Relaxed structures from a DFT study of these cases:
- interstitial C in TaN (P-62m)
- a neutral N vacancy in TaN (P-62m)
- C trapped at a vacancy of N in TaN (P-62m)
- a neutral Ta vacancy in TaN (P-62m); the lowest of the inequivalent Ta sites
- C trapped at a vacancy of Ta in TaN (P-62m); the lowest of the inequivalent Ta sites, C next to 1 N, host N displaced off the lattice sites
- C migration by the interstitial mechanism in TaN (P-62m); at rest C takes a site of N and pushes that atom out

They can include metastable forms, forms that only their symmetry keeps from distorting, and reference structures, such as a clean host or a free molecule. Many lattices were held, and may come from another functional. Learned potentials proposed many of the starting structures, and made any amorphous part.

A supercell (1 C, 48 N and 48 Ta atoms), relaxed in r2SCAN:
97
Lattice="5.2104 -9.0247 0 -5.2104 -9.0247 0 0 0 -11.6517" pbc="T T T"
Ta 0.008 -15.058 -10.21
Ta -0.001 -12.025 -10.193
Ta -2.607 -10.527 -10.193
Ta 2.603 -10.527 -10.2
Ta -2.605 -7.513 -10.2
Ta 2.605 -7.515 -10.198
Ta -0.001 -6.017 -10.198
Ta -0.022 -3.004 -10.21
N -0.507 -13.596 -8.801
Ta -2.603 -13.537 -8.798
N 1.606 -11.769 -8.754
C -0.994 -10.741 -8.79
N -3.18 -9.005 -8.754
Ta 0.026 -8.983 -8.752
N 1.504 -2.727 -8.801
N 4.178 -10.787 -8.745
N 2.068 -9.022 -8.741
Ta 5.207 -9.022 -8.745
N 4.191 -7.256 -8.742
N -1.034 -7.235 -8.741
N -3.619 -6.285 -8.743
N 1.579 -6.284 -8.749
Ta -2.599 -4.515 -8.744
N -0.563 -4.51 -8.742
Ta 0.015 -15.044 -7.281
N -1.959 -12.417 -7.275
Ta 0.02 -12.023 -7.293
Ta -2.61 -10.507 -7.294
Ta 2.607 -10.528 -7.283
Ta -2.607 -7.515 -7.283
Ta 2.609 -7.51 -7.282
Ta -0.001 -6.01 -7.282
Ta -0.011 -2.99 -7.281
N -0.515 -13.593 -5.756
Ta 2.605 -13.533 -5.821
N 1.589 -11.759 -5.809
N 4.177 -10.784 -5.818
N -0.991 -10.737 -5.761
Ta -5.205 -9.024 -5.82
N -3.162 -9.014 -5.809
Ta 0.016 -9.001 -5.809
N 2.054 -9.019 -5.823
N 4.192 -7.261 -5.821
N -1.024 -7.245 -5.822
N -3.616 -6.285 -5.821
N 1.575 -6.292 -5.813
N -0.568 -4.511 -5.82
Ta 2.6 -4.524 -5.76
N 1.51 -2.732 -5.756
Ta 0.008 -15.059 -4.355
Ta 0 -12.032 -4.36
Ta -2.613 -10.531 -4.359
Ta 2.601 -10.526 -4.365
Ta -2.603 -7.516 -4.365
Ta 2.604 -7.517 -4.366
Ta -0.003 -6.019 -4.366
Ta -0.022 -3.004 -4.354
N -0.558 -13.541 -2.903
N 1.581 -11.768 -2.911
N -1.024 -10.789 -2.911
N 4.179 -10.789 -2.907
N -3.168 -9.023 -2.911
Ta 0.004 -9.022 -2.907
N 2.043 -9.022 -2.911
N -1.022 -7.256 -2.911
N 4.186 -7.263 -2.906
N -3.624 -6.284 -2.907
N 1.578 -6.284 -2.905
Ta -2.606 -4.514 -2.911
N -0.568 -4.516 -2.906
Ta 2.605 -4.516 -2.892
N 1.574 -2.744 -2.903
Ta 0.001 -0.002 -2.911
Ta 0 -15.047 -1.457
Ta 0 -12.028 -1.457
Ta -2.61 -10.529 -1.457
Ta 2.6 -10.53 -1.456
Ta -2.606 -7.518 -1.456
Ta 2.603 -7.519 -1.456
Ta -0.006 -6.021 -1.456
Ta -0.008 -3.003 -1.457
N -0.559 -13.542 -0.013
N 1.586 -11.766 -0.008
N -1.025 -10.791 -0.011
N 4.18 -10.789 -0.007
N -3.167 -9.017 -0.008
Ta 0.003 -9.024 -0.004
N 2.044 -9.022 -0.003
N -1.023 -7.256 -0.003
N 4.187 -7.262 -0.009
N -3.624 -6.282 -0.007
N 1.579 -6.283 -0.01
Ta -2.605 -4.513 -0.004
N -0.567 -4.515 -0.008
Ta 2.605 -4.515 -0.021
N 1.573 -2.744 -0.013
Ta 0.002 -0.002 -0.004

A supercell (1 C, 48 N and 48 Ta atoms), relaxed in r2SCAN:
97
Lattice="5.2104 -9.0247 0 -5.2104 -9.0247 0 0 0 -11.6517" pbc="T T T"
Ta -0.015 -15.06 -10.195
Ta 0.001 -12.04 -10.195
Ta -2.6 -10.528 -10.196
Ta 2.609 -10.537 -10.195
Ta -2.62 -7.539 -10.198
Ta 2.604 -7.523 -10.196
Ta 0.019 -6.009 -10.186
N -1.966 -5.648 -10.201
Ta 0.015 -3.003 -10.184
N 1.508 -15.333 -8.675
N -0.576 -13.539 -8.736
Ta 2.592 -13.525 -8.681
N -3.604 -11.744 -8.735
N 1.575 -11.747 -8.729
N -1.021 -10.804 -8.737
N 4.194 -10.77 -8.735
Ta 0.019 -9.052 -8.724
Ta -5.201 -9.018 -8.734
N -3.156 -9.031 -8.724
N 2.056 -9.03 -8.737
N -0.992 -7.322 -8.686
N 4.176 -7.264 -8.733
N 1.599 -6.307 -8.723
C -0.498 -4.471 -8.691
Ta 2.588 -4.514 -8.734
Ta -0.022 -15.045 -7.269
Ta -0.001 -12.033 -7.281
Ta -2.598 -10.529 -7.277
Ta 2.606 -10.53 -7.279
Ta -2.61 -7.518 -7.273
Ta 2.602 -7.524 -7.277
Ta -0.004 -6.015 -7.286
Ta 0.008 -2.99 -7.279
N 1.575 -15.305 -5.816
Ta -2.605 -13.533 -5.822
N -0.567 -13.534 -5.819
N -3.62 -11.762 -5.818
N 1.579 -11.765 -5.819
N -1.021 -10.793 -5.822
N 4.183 -10.782 -5.812
Ta -5.209 -9.021 -5.822
N -3.166 -9.025 -5.822
Ta 0.004 -9.027 -5.819
N 2.043 -9.026 -5.822
N -1.028 -7.262 -5.819
N 4.18 -7.259 -5.819
N 1.584 -6.28 -5.821
Ta -2.602 -4.508 -5.806
N -0.553 -4.507 -5.808
Ta -0.008 -15.046 -4.37
Ta -0.005 -12.029 -4.37
Ta -2.605 -10.53 -4.369
Ta 2.602 -10.529 -4.37
Ta -2.609 -7.519 -4.37
Ta 2.599 -7.516 -4.369
Ta 0 -6.022 -4.37
Ta 0.002 -2.999 -4.369
N 1.574 -15.305 -2.924
Ta -2.605 -13.535 -2.916
N -0.567 -13.535 -2.921
Ta 2.606 -13.533 -2.933
N -3.624 -11.764 -2.919
N 1.578 -11.766 -2.921
N -1.021 -10.794 -2.916
N 4.187 -10.785 -2.92
Ta -5.209 -9.021 -2.916
N -3.166 -9.025 -2.917
Ta 0.004 -9.028 -2.918
N 2.043 -9.026 -2.916
N -1.024 -7.26 -2.916
N 4.178 -7.259 -2.92
N 1.581 -6.28 -2.915
N -0.558 -4.508 -2.922
Ta -0.023 -15.046 -1.472
Ta -0.001 -12.032 -1.46
Ta -2.603 -10.534 -1.462
Ta 2.604 -10.531 -1.46
Ta -2.613 -7.519 -1.469
Ta 2.599 -7.521 -1.462
Ta -0.001 -6.018 -1.465
Ta 0.008 -2.989 -1.469
N 1.508 -15.322 -0.069
Ta 2.6 -13.528 -0.059
N -0.998 -7.315 -0.063
N -0.512 -4.459 -0.065
N -0.568 -13.539 -0.005
N -3.611 -11.761 -0.007
N 1.575 -11.757 -0.011
N -1.022 -10.803 -0.005
N 4.188 -10.784 -0.009
Ta -5.206 -9.024 -0.008
N -3.162 -9.032 -0.018
Ta 0.014 -9.048 -0.018
N 2.051 -9.029 -0.004
N 4.175 -7.265 -0.008
N 1.586 -6.287 -0.015
Ta 2.605 -4.514 -0.005

A supercell (1 C, 48 N and 48 Ta atoms), relaxed in r2SCAN:
97
Lattice="5.2104 -9.0247 0 -5.2104 -9.0247 0 0 0 -11.6517" pbc="T T T"
Ta 0.002 -15.046 -10.207
Ta 0.01 -12.012 -10.198
Ta -2.602 -10.528 -10.187
Ta 2.609 -10.532 -10.2
Ta -2.611 -7.522 -10.201
Ta 2.599 -7.516 -10.205
Ta -0.019 -6.022 -10.209
Ta -0.004 -3.007 -10.199
Ta -2.595 -13.506 -8.797
N -0.496 -13.503 -8.803
N 2.061 -9.033 -8.753
N 4.217 -7.307 -8.793
N -3.625 -6.291 -8.754
N 1.518 -6.284 -8.804
Ta 0.007 -0.022 -8.754
N 1.613 -11.772 -8.742
C -1.023 -10.8 -8.742
N -3.174 -9.02 -8.741
Ta 0.012 -9.012 -8.744
N -1.042 -7.256 -8.745
Ta -2.599 -4.52 -8.744
N -0.565 -4.515 -8.743
N 1.556 -2.731 -8.749
N -1.024 -1.78 -8.741
Ta 0.023 -15.039 -7.283
N -1.954 -14.66 -7.282
Ta 0.018 -12.025 -7.295
Ta -2.599 -10.535 -7.293
Ta 2.608 -10.53 -7.282
Ta -2.608 -7.52 -7.282
Ta 2.59 -7.534 -7.284
Ta -0.011 -6.034 -7.283
Ta -0.002 -3.015 -7.282
Ta -2.608 -13.524 -5.765
N -0.512 -13.486 -5.758
N 1.601 -11.76 -5.817
N -1.02 -10.791 -5.814
Ta -5.195 -9.046 -5.809
N -3.159 -9.024 -5.817
Ta 0.004 -9.027 -5.821
N 2.049 -9.029 -5.811
N -1.034 -7.265 -5.819
N 4.218 -7.309 -5.771
N -3.624 -6.287 -5.811
N 1.513 -6.293 -5.761
Ta -2.604 -4.513 -5.82
N -0.567 -4.515 -5.82
N 1.573 -2.734 -5.813
N -1.022 -1.777 -5.822
Ta 0 -15.042 -4.359
Ta 0.01 -12.016 -4.356
Ta -2.607 -10.532 -4.366
Ta 2.608 -10.53 -4.365
Ta -2.61 -7.521 -4.364
Ta 2.599 -7.517 -4.359
Ta -0.021 -6.022 -4.355
Ta -0.001 -3.007 -4.366
N 1.581 -15.304 -2.911
Ta -2.605 -13.533 -2.893
N -0.557 -13.533 -2.904
N 1.588 -11.764 -2.907
N -1.023 -10.786 -2.906
N 4.188 -10.792 -2.911
Ta -5.207 -9.026 -2.909
N -3.168 -9.025 -2.911
Ta 0.002 -9.022 -2.91
N 2.044 -9.023 -2.911
N -1.03 -7.26 -2.907
N 4.186 -7.259 -2.911
N 1.576 -6.28 -2.903
Ta -2.605 -4.51 -2.91
N -0.567 -4.511 -2.907
N 1.578 -2.741 -2.905
Ta -0.002 -15.045 -1.458
Ta 0.003 -12.026 -1.456
Ta -2.609 -10.529 -1.456
Ta 2.606 -10.528 -1.457
Ta -2.61 -7.516 -1.457
Ta 2.602 -7.518 -1.456
Ta -0.008 -6.021 -1.456
Ta -0.005 -3.004 -1.457
N 1.582 -15.303 -0.004
Ta -2.603 -13.53 -0.02
N -0.557 -13.536 -0.013
Ta 2.606 -13.533 -0.005
N 1.592 -11.762 -0.012
N -1.025 -10.789 -0.016
N 4.189 -10.792 -0.004
Ta -5.206 -9.027 -0.006
N -3.168 -9.02 -0.009
Ta 0.001 -9.024 -0.003
N 2.044 -9.023 -0.003
N -1.03 -7.26 -0.007
N 4.187 -7.259 -0.004
N 1.577 -6.279 -0.01
N -0.566 -4.511 -0.008
N 1.577 -2.742 -0.011

A supercell (1 C, 48 N and 48 Ta atoms), relaxed in r2SCAN:
97
Lattice="5.2104 -9.0247 0 -5.2104 -9.0247 0 0 0 -11.6517" pbc="T T T"
Ta -0.003 -15.039 -10.195
Ta 0.003 -12.023 -10.195
Ta -2.602 -10.52 -10.196
Ta 2.622 -10.53 -10.195
N 0.651 -7.905 -10.195
Ta -2.619 -7.502 -10.196
Ta 2.625 -7.521 -10.196
Ta -0.024 -5.996 -10.194
Ta -0.001 -3.006 -10.183
Ta 0.004 -18.039 -8.734
N -1.02 -16.27 -8.725
N 1.567 -15.309 -8.733
Ta -2.607 -13.513 -8.724
N -0.562 -13.531 -8.737
Ta 2.594 -13.536 -8.735
N 1.584 -11.759 -8.735
N -3.619 -11.74 -8.736
N -1.029 -10.804 -8.728
N 2.096 -9.075 -8.672
N -3.17 -9.023 -8.735
Ta 0.001 -9.04 -8.678
N -1.094 -7.263 -8.675
N 1.626 -6.245 -8.685
C -0.547 -4.506 -8.726
N -1.009 -1.754 -8.735
Ta -0.006 -15.037 -7.278
Ta -0.001 -12.03 -7.279
Ta -2.605 -10.527 -7.279
Ta 2.615 -10.544 -7.268
Ta -2.627 -7.516 -7.268
Ta 2.608 -7.52 -7.271
Ta -0.01 -6.018 -7.287
Ta -0.001 -3.005 -7.288
N 1.573 -15.3 -5.819
Ta -2.602 -13.533 -5.82
N -0.563 -13.534 -5.822
N -3.625 -11.767 -5.821
N 1.582 -11.775 -5.818
N -1.025 -10.796 -5.816
N 4.188 -10.793 -5.814
N -3.173 -9.027 -5.818
Ta -0.001 -9.028 -5.804
N 2.047 -9.027 -5.815
N -1.034 -7.258 -5.811
N 4.187 -7.255 -5.822
N 1.584 -6.277 -5.822
Ta -2.6 -4.515 -5.824
N -0.558 -4.512 -5.815
Ta -0.001 -0.001 -5.821
Ta -0.006 -15.042 -4.37
Ta -0.002 -12.031 -4.37
Ta -2.611 -10.532 -4.369
Ta 2.606 -10.535 -4.369
Ta -2.615 -7.514 -4.37
Ta 2.604 -7.513 -4.369
Ta -0.002 -6.018 -4.371
Ta 0.001 -3.005 -4.37
N 1.573 -15.3 -2.919
Ta -2.6 -13.533 -2.918
N -0.562 -13.534 -2.915
N 1.582 -11.775 -2.92
N -1.025 -10.796 -2.921
N -3.173 -9.026 -2.92
Ta 0 -9.028 -2.933
N 2.048 -9.027 -2.923
N -1.031 -7.256 -2.924
N 4.187 -7.255 -2.916
N 1.582 -6.277 -2.916
Ta -2.603 -4.514 -2.916
N -0.561 -4.511 -2.916
N 1.584 -2.743 -2.915
N -1.019 -1.771 -2.919
Ta -0.001 -0.001 -2.916
Ta -0.005 -15.038 -1.462
Ta 0 -12.029 -1.46
Ta -2.607 -10.53 -1.46
Ta 2.613 -10.545 -1.47
Ta -2.628 -7.515 -1.472
Ta 2.605 -7.517 -1.468
Ta -0.006 -6.019 -1.468
Ta 0.003 -3.002 -1.461
N 2.092 -9.076 -0.067
Ta -0.004 -9.034 -0.061
N -1.096 -7.244 -0.07
N 1.615 -6.228 -0.059
Ta -0.001 -18.046 -0.007
N -1.02 -16.272 -0.016
N 1.569 -15.296 -0.007
Ta -2.592 -13.513 -0.017
N -0.554 -13.531 -0.003
N -3.626 -11.757 -0.004
N 1.586 -11.772 -0.004
N -1.029 -10.803 -0.012
N -3.174 -9.022 -0.006
Ta -2.599 -4.511 -0.005
N -0.554 -4.505 -0.022
N -1.014 -1.769 -0.009

A supercell (1 C, 48 N and 48 Ta atoms), relaxed in r2SCAN:
97
Lattice="5.2104 -9.0247 0 -5.2104 -9.0247 0 0 0 -11.6517" pbc="T T T"
Ta 0 -15.044 -10.204
Ta 0.01 -12.014 -10.209
Ta -2.604 -10.535 -10.187
Ta 2.606 -10.531 -10.2
Ta -2.61 -7.519 -10.201
Ta 2.602 -7.518 -10.204
Ta -0.021 -6.021 -10.21
Ta 0.002 -3.009 -10.187
Ta -2.602 -13.539 -8.813
N -0.501 -13.482 -8.802
Ta -5.184 -9.064 -8.754
N 2.051 -9.029 -8.753
N 4.225 -7.319 -8.79
N -3.626 -6.288 -8.753
N 1.506 -6.304 -8.802
Ta 2.599 -13.539 -8.744
N 1.595 -11.759 -8.742
N -1.001 -10.778 -8.743
N 4.168 -10.804 -8.741
N -3.146 -9.012 -8.741
Ta 0.01 -9.017 -8.745
N -1.036 -7.262 -8.745
N -0.583 -4.524 -8.743
C 1.571 -2.723 -8.747
Ta 0.022 -15.039 -7.282
N -1.953 -14.665 -7.276
Ta 0.018 -12.025 -7.283
Ta -2.6 -10.541 -7.293
Ta 2.605 -10.529 -7.282
Ta -2.606 -7.518 -7.282
Ta 2.592 -7.535 -7.282
Ta -0.015 -6.034 -7.282
Ta 0.003 -3.016 -7.293
Ta -2.609 -13.525 -5.764
N -0.511 -13.484 -5.76
N 1.597 -11.763 -5.821
N -1.012 -10.79 -5.815
Ta -5.193 -9.049 -5.81
N -3.157 -9.026 -5.821
Ta 0.005 -9.025 -5.818
N 2.049 -9.03 -5.81
N -1.034 -7.266 -5.818
N 4.221 -7.312 -5.77
N -3.625 -6.287 -5.81
N 1.512 -6.296 -5.76
Ta -2.603 -4.514 -5.819
N -0.567 -4.52 -5.815
N 1.575 -2.73 -5.808
N -1.025 -1.776 -5.821
Ta 0 -15.043 -4.359
Ta 0.01 -12.015 -4.356
Ta -2.604 -10.531 -4.367
Ta 2.609 -10.531 -4.364
Ta -2.611 -7.522 -4.364
Ta 2.6 -7.518 -4.359
Ta -0.021 -6.022 -4.355
Ta -0.002 -3.007 -4.367
N 1.581 -15.304 -2.91
Ta -2.604 -13.532 -2.895
N -0.557 -13.534 -2.904
N 1.588 -11.764 -2.907
N -1.021 -10.786 -2.906
N 4.188 -10.792 -2.911
Ta -5.205 -9.026 -2.908
N -3.166 -9.025 -2.911
Ta 0.003 -9.021 -2.911
N 2.045 -9.024 -2.911
N -1.032 -7.26 -2.907
N 4.188 -7.259 -2.911
N 1.577 -6.281 -2.904
Ta -2.605 -4.51 -2.91
N -0.567 -4.511 -2.906
N 1.58 -2.74 -2.905
Ta -0.001 -15.046 -1.457
Ta 0.003 -12.025 -1.457
Ta -2.606 -10.527 -1.456
Ta 2.606 -10.529 -1.457
Ta -2.611 -7.517 -1.457
Ta 2.604 -7.519 -1.457
Ta -0.008 -6.022 -1.457
Ta -0.007 -3.003 -1.456
N 1.581 -15.304 -0.004
Ta -2.605 -13.53 -0.023
N -0.556 -13.533 -0.011
N 1.588 -11.764 -0.007
N -1.017 -10.788 -0.013
N 4.186 -10.791 -0.005
Ta -5.204 -9.028 -0.006
N -3.166 -9.023 -0.005
Ta 0.003 -9.021 -0.004
N 2.045 -9.024 -0.004
N -1.031 -7.26 -0.007
N 4.188 -7.26 -0.003
N 1.577 -6.282 -0.011
Ta -2.604 -4.51 -0.004
N -0.567 -4.515 -0.013
N 1.579 -2.737 -0.017

A supercell (1 C, 47 N and 48 Ta atoms), relaxed in r2SCAN:
96
Lattice="5.2104 -9.0247 0 -5.2104 -9.0247 0 0 0 -11.6517" pbc="T T T"
Ta -0.003 -15.047 -10.197
Ta -0.001 -12.028 -10.196
Ta -2.607 -10.538 -10.207
Ta 2.6 -10.533 -10.195
Ta -2.607 -7.514 -10.195
Ta 2.604 -7.517 -10.197
Ta -0.004 -6.022 -10.196
Ta 0.002 -3.007 -10.207
N 1.581 -15.305 -8.738
Ta -2.603 -13.535 -8.739
N -0.559 -13.539 -8.739
N 1.582 -11.771 -8.738
N -1.018 -10.795 -8.733
N 4.185 -10.791 -8.737
Ta -5.206 -9.027 -8.739
N -3.165 -9.023 -8.736
Ta 0.004 -9.026 -8.738
N 2.046 -9.025 -8.738
N -1.024 -7.259 -8.738
N 4.188 -7.26 -8.739
N 1.582 -6.28 -8.739
Ta -2.601 -4.513 -8.738
N -0.561 -4.519 -8.733
N 1.581 -2.743 -8.731
Ta -0.003 -15.046 -7.283
Ta -0.001 -12.03 -7.283
Ta -2.606 -10.533 -7.283
Ta 2.604 -10.533 -7.283
Ta -2.608 -7.517 -7.283
Ta 2.603 -7.517 -7.283
Ta -0.002 -6.022 -7.283
Ta -0.003 -3.005 -7.283
N 1.581 -15.304 -5.827
Ta -2.602 -13.537 -5.827
N -0.56 -13.539 -5.827
N 1.582 -11.771 -5.827
N -1.022 -10.792 -5.827
N 4.186 -10.792 -5.827
Ta -5.207 -9.025 -5.827
N -3.165 -9.025 -5.827
Ta 0.004 -9.025 -5.827
N 2.046 -9.024 -5.827
N -1.024 -7.258 -5.827
N 4.187 -7.258 -5.827
N 1.583 -6.28 -5.827
Ta -2.602 -4.513 -5.827
N -0.561 -4.514 -5.827
N 1.581 -2.746 -5.827
Ta -0.003 -15.046 -4.37
Ta -0.001 -12.03 -4.37
Ta -2.606 -10.532 -4.37
Ta 2.604 -10.533 -4.371
Ta -2.608 -7.517 -4.371
Ta 2.604 -7.517 -4.37
Ta -0.002 -6.022 -4.37
Ta -0.004 -3.005 -4.37
N 1.581 -15.305 -2.916
Ta -2.603 -13.535 -2.914
N -0.56 -13.539 -2.914
N 1.582 -11.771 -2.915
N -1.018 -10.795 -2.92
N 4.185 -10.791 -2.917
Ta -5.206 -9.027 -2.915
N -3.165 -9.023 -2.917
Ta 0.004 -9.026 -2.916
N 2.046 -9.025 -2.915
N -1.024 -7.259 -2.915
N 4.188 -7.26 -2.914
N 1.582 -6.28 -2.914
Ta -2.601 -4.513 -2.915
N -0.561 -4.519 -2.92
N 1.58 -2.743 -2.923
Ta -0.002 -15.047 -1.457
Ta -0.001 -12.028 -1.457
Ta 2.6 -10.533 -1.458
Ta -2.607 -7.515 -1.458
Ta 2.604 -7.517 -1.457
Ta -0.004 -6.022 -1.457
Ta -2.607 -10.538 -1.447
Ta 0.002 -3.007 -1.446
N 1.58 -15.306 -0.001
Ta -2.593 -13.551 -0.001
N -0.546 -13.534 -0.001
Ta 2.601 -13.538 -0.001
N 1.58 -11.767 -0.001
N -1.007 -10.783 0
N 4.167 -10.793 -0.001
Ta -5.197 -9.041 -0.001
N -3.154 -9.009 -0.001
Ta 0.008 -9.019 -0.001
N 2.047 -9.024 -0.001
N -1.025 -7.256 -0.001
N 4.192 -7.267 -0.001
N 1.572 -6.289 -0.001
N -0.576 -4.523 -0.001
C 1.577 -2.737 0

A supercell (1 C, 48 N and 47 Ta atoms), relaxed in r2SCAN:
96
Lattice="5.2104 -9.0247 0 -5.2104 -9.0247 0 0 0 -11.6517" pbc="T T T"
Ta -2.599 -13.527 -11.65
N 1.571 -15.327 -11.649
N -3.626 -11.751 -11.637
N 1.602 -11.76 -11.644
Ta 0.01 -9.017 -11.649
N 2.061 -9.015 -11.638
Ta -2.606 -4.518 -11.647
N -0.562 -4.491 -11.644
N -0.903 -1.565 -11.602
C -0.379 -0.667 -10.756
Ta -0.02 -15.029 -10.228
Ta 0 -12.032 -10.194
Ta -2.568 -10.513 -10.231
Ta 2.59 -10.547 -10.169
Ta -2.585 -7.529 -10.228
Ta 2.6 -7.477 -10.23
Ta -0.003 -6.017 -10.194
Ta -0.009 -3.028 -10.169
N -3.194 -9.031 -8.784
N 4.198 -7.283 -8.784
N -3.635 -6.295 -8.754
Ta -0.033 -0.061 -8.796
Ta -2.609 -13.528 -8.744
N -0.568 -13.542 -8.744
N -3.629 -11.752 -8.747
N 1.571 -11.779 -8.732
N 4.143 -10.869 -8.665
N -1.023 -10.79 -8.744
Ta 0.014 -9.026 -8.745
N 2.059 -9.017 -8.745
N -1.023 -7.266 -8.746
N 1.585 -6.279 -8.744
Ta -2.613 -4.531 -8.743
N -0.564 -4.527 -8.732
Ta -0.001 -15.057 -7.3
Ta -0.011 -12.035 -7.283
Ta -2.614 -10.529 -7.293
Ta 2.592 -10.544 -7.264
Ta -2.617 -7.525 -7.3
Ta 2.611 -7.524 -7.293
Ta 0 -6.03 -7.283
Ta -0.004 -3.021 -7.265
N 1.58 -15.309 -5.83
Ta -2.604 -13.537 -5.827
N -0.564 -13.543 -5.83
N 1.575 -11.777 -5.816
N -1.025 -10.792 -5.828
N 4.181 -10.802 -5.81
N -3.169 -9.027 -5.825
Ta 0.004 -9.025 -5.826
N 2.045 -9.025 -5.82
N -1.027 -7.262 -5.831
N 4.186 -7.261 -5.825
N 1.584 -6.281 -5.828
Ta -2.606 -4.518 -5.827
N -0.563 -4.522 -5.816
N 1.582 -2.744 -5.818
Ta 0.001 -0.003 -5.787
Ta -0.004 -15.043 -4.364
Ta -0.004 -12.032 -4.368
Ta -2.6 -10.528 -4.365
Ta 2.603 -10.536 -4.356
Ta -2.605 -7.519 -4.365
Ta 2.603 -7.509 -4.364
Ta -0.004 -6.024 -4.369
Ta -0.004 -3.007 -4.356
Ta -5.204 -9.021 -2.961
N 1.583 -15.305 -2.923
Ta -2.602 -13.53 -2.915
N -0.558 -13.534 -2.914
N -3.622 -11.766 -2.923
N 1.589 -11.771 -2.915
N -1.014 -10.791 -2.915
N 4.202 -10.77 -2.895
N -3.173 -9.023 -2.901
Ta 0.009 -9.02 -2.916
N 2.046 -9.019 -2.922
N -1.022 -7.254 -2.913
N 4.194 -7.263 -2.901
N 1.579 -6.273 -2.916
Ta -2.604 -4.516 -2.915
N -0.565 -4.508 -2.916
Ta 0.016 -12.028 -1.459
Ta 2.603 -10.501 -1.455
Ta -0.007 -6.001 -1.458
Ta 0.027 -2.994 -1.456
Ta -0.014 -15.047 -1.442
Ta -2.597 -10.516 -1.444
Ta -2.604 -7.531 -1.441
Ta 2.613 -7.502 -1.444
N -0.552 -13.509 -0.003
N -0.988 -10.8 0
N -3.086 -9.032 -0.004
N -1.002 -7.237 -0.003
N 4.143 -7.19 -0.001
N 1.559 -6.255 0.001

A supercell (1 C, 48 N and 47 Ta atoms), relaxed in r2SCAN:
96
Lattice="5.2104 -9.0247 0 -5.2104 -9.0247 0 0 0 -11.6517" pbc="T T T"
Ta -2.597 -4.526 -11.65
Ta -2.602 -13.541 -11.648
N -0.557 -13.548 -11.643
N 4.143 -10.864 -11.646
N -3.083 -9.02 -11.648
Ta 0.012 -9.037 -11.648
N 2.06 -9.046 -11.636
C 4.306 -7.458 -11.624
N -3.617 -6.305 -11.635
N 1.591 -6.291 -11.644
N -0.396 -17.355 -10.732
Ta -0.017 -15.033 -10.189
Ta -0.005 -12.034 -10.194
Ta 2.591 -10.589 -10.233
Ta -2.589 -10.526 -10.228
Ta -2.547 -7.538 -10.234
Ta 2.604 -7.502 -10.188
Ta 0.001 -6.017 -10.194
Ta -0.013 -3.022 -10.227
N 4.203 -10.76 -8.785
N -3.204 -9.021 -8.786
Ta 5.178 -8.968 -8.799
N -3.629 -6.311 -8.751
Ta -2.613 -13.521 -8.744
N -0.565 -13.527 -8.737
N 1.587 -11.778 -8.742
N -1.022 -10.785 -8.744
Ta 0.02 -9.028 -8.746
N 2.069 -9.039 -8.749
N -1.018 -7.265 -8.742
N 4.144 -7.183 -8.662
N 1.574 -6.273 -8.738
Ta -2.61 -4.531 -8.745
N -0.57 -4.508 -8.742
N 1.577 -2.734 -8.749
Ta -0.002 -15.03 -7.266
Ta 0 -12.023 -7.285
Ta -2.619 -10.525 -7.298
Ta 2.612 -10.528 -7.293
Ta -2.613 -7.524 -7.293
Ta 2.591 -7.509 -7.266
Ta -0.009 -6.016 -7.285
Ta -0.001 -2.992 -7.298
Ta -2.607 -13.532 -5.829
N -0.564 -13.527 -5.82
N 1.584 -11.77 -5.829
N -1.029 -10.787 -5.832
N 4.186 -10.789 -5.825
Ta -5.21 -9.023 -5.797
N -3.171 -9.023 -5.825
Ta 0.004 -9.025 -5.827
N 2.045 -9.027 -5.822
N -1.024 -7.258 -5.829
N 4.18 -7.247 -5.814
N -3.628 -6.284 -5.821
N 1.574 -6.272 -5.82
Ta -2.605 -4.515 -5.828
N -0.565 -4.506 -5.832
N 1.58 -2.742 -5.83
Ta -0.004 -15.041 -4.36
Ta -0.005 -12.025 -4.371
Ta -2.609 -10.53 -4.364
Ta 2.604 -10.539 -4.364
Ta -2.602 -7.523 -4.365
Ta 2.6 -7.514 -4.36
Ta -0.004 -6.016 -4.37
Ta -0.004 -3.004 -4.364
Ta -0.002 -18.042 -2.951
Ta -2.605 -13.533 -2.917
N -0.569 -13.537 -2.923
N 1.581 -11.777 -2.917
N -1.023 -10.794 -2.913
N -3.179 -9.026 -2.897
Ta 0.011 -9.029 -2.918
N 2.047 -9.032 -2.923
N -1.015 -7.26 -2.915
N 4.195 -7.267 -2.917
N -3.623 -6.288 -2.923
N 1.587 -6.274 -2.921
Ta -2.605 -4.523 -2.916
N -0.562 -4.513 -2.915
N 1.582 -2.743 -2.921
N -1.015 -1.758 -2.897
Ta -0.007 -12.048 -1.461
Ta 0.015 -6.02 -1.462
Ta 0.022 -15.059 -1.446
Ta -2.603 -10.519 -1.438
Ta 2.616 -10.549 -1.443
Ta -2.596 -7.537 -1.443
Ta 2.611 -7.55 -1.446
Ta -0.015 -3.005 -1.439
N 1.559 -11.799 -0.002
N -1.001 -10.815 -0.004
N -0.983 -7.252 -0.004
N -0.552 -4.542 -0.005
N 1.575 -2.73 -0.001
